rhombohedral CuGdO2 (R-3m), 600 K by r²SCAN -> median mean free path of heat-carrying phonons 65 nm, median heat-carrier speed 2.8 km/s, median lifetime of heat-carrying phonons 20 ps
monoclinic Al4MnZnSe8 (C2) by r²SCAN -> mean onsite force constant of the zinc atoms 89 N/m, mean onsite force constant of the manganese atoms 105 N/m, mean onsite force constant of the aluminum atoms 172 N/m, mean onsite force constant of the selenium atoms 134 N/m
monoclinic SrRb2P2O7 (C2/c) by r²SCAN -> pressure dependence ∂νi/∂P of the highest-frequency vibration 8.8 cm-1/GPa, mode Grüneisen parameter γ of the highest optical phonon 0.35, minimum mode Grüneisen parameter for frequencies at or above 50 cm-1 -0.03, volumetric elastic modulus 46 GPa
rhombohedral CaCoC2O6 (R-3) by r2SCAN+U and HSE06 -> max. polar LO freq. 1571 cm⁻¹
triclinic Ba2CoAs2O8 (P-1) by r2SCAN+U -> F_vib including zero-point energy at 50 K 64 meV/atom, F_vib including zero-point energy at 100 K 61 meV/atom, F_vib including zero-point energy at 200 K 48 meV/atom, F_vib including zero-point energy at 298 K 27 meV/atom, F_vib including zero-point energy at 600 K -73 meV/atom, F_vib including zero-point energy at 1000 K -261 meV/atom
Y3CuSnS7 (P63) by r2SCAN + SOC -> thermoelectric power of the undoped crystal at 900 K with density-of-states scattering -771 uV/K
BaSn2O2(OH)2 (P21/m) by r2SCAN+rVV10 -> convex hull distance ΔE_hull 30 meV/atom, cohesion energy 4.56 eV per atom, ρ 4.99 g/cm^3, DFT+SOC formation energy -1.757 eV per atom
rock-salt MnO (Fm-3m) by r2SCAN+U -> heat capacity per unit mass at constant volume and 298 K 0.604 kJ/(kg K)
double perovskite IrLa2NaO6 by r2SCAN and HSE06 -> electronic part of the relative permittivity (εel) 4.81, ionic dielectric constant 14.0, RI 2.19, birefringence Δn 0.127, sub-bandgap reflectance 0.140, electronic polarizability 17.9 Å³ per formula unit
rhombohedral chromium triiodide by HSE06 -> electronic part of the relative permittivity (εel) 5.85, RI 2.42, birefringence Δn 0.318, sub-bandgap reflectance 0.172, electronic polarizability 20.3 Å³ per formula unit
TaSe3 (P21/m) by r2SCAN+rVV10 -> pressure dependence ∂νi/∂P of the highest-frequency vibration 2.5 cm-1/GPa, mode Grüneisen parameter γ of the highest optical phonon 0.38, minimum mode Grüneisen parameter for frequencies at or above 50 cm-1 0.18, volumetric elastic modulus 40 GPa
hexagonal Ni3MgB2 (P6_422) by r²SCAN -> average linear CTE at 1000 K 11.6 ppm/°C, average linear CTE at 1300 K 11.8 ppm/°C